1. 4H-SiC, pair made of Cl incorporated on the C sublattice and Sc incorporated on the Si sublattice, 4H polytype, charge +1, spin 1/2, on the quasi-cubic site of C and the quasi-cubic site of Si, about Cs symmetry, nucleus: Si with 4 C at 1.87 to 1.90 Å, 3.15 Å from the atom with the most spin, mean of 2 alike: HSE06 hybrid DFT (remark: the isotropic part lacks core polarization) isotropic ²⁹Si hyperfine coupling a -27.6 MHz, axial ²⁹Si hyperfine coupling b (A∥ = a + 2b) -1.45 MHz
2. diamond cubic Si, pair made of substitutional Au and Li at an interstitial site, charge +1, spin 3/2, about C3v symmetry, nucleus: Si with 4 Si at 2.34 to 2.40 Å and 1 Li at 2.45 Å, 4.02 Å from the atom with the most spin, mean of 3 alike: DD-PBE0 on HSE06 geometries (remark: the ground state is unsure; the isotropic part lacks core polarization) isotropic ²⁹Si hyperfine coupling a -1.50 MHz, axial ²⁹Si hyperfine coupling b (A∥ = a + 2b) -1.66 MHz